Calculations on Ta<sub>3</sub>SbS<sub>10</sub> (space group Pm, no. 6) with DFT-PBE yield an average first-shell bond length around the S site of 2.562 Å.